At the PBEsol on HSE06 geometries level, the Ru$_\text{i}$ defect in Si (charge -1, spin 1/2, about D2d symmetry, nucleus: Si with 4 Si at 2.35 to 2.36 Å, 4.51 Å from the atom with the most spin, mean of 8 alike) (remark: the isotropic part lacks core polarization) shows an isotropic hyperfine interaction with the ²⁹Si nucleus of -15.8 MHz and a ²⁹Si anisotropic hyperfine parameter b (with A∥ = a + 2b) of -1.25 MHz.